Simulation summary

## MnGeI₄ in C2/m, monoclinic
rVV10 results
remark: without LO-TO splitting
highest phonon wavenumber at q = 0 (without LO–TO splitting): 166 cm^-1

## Ir₂P₅O₁₂ in C2/m, monoclinic
SevenNet-0 (machine-learned potential) results
remark: without LO-TO splitting
highest phonon wavenumber at q = 0 (without LO–TO splitting): 983 cm^-1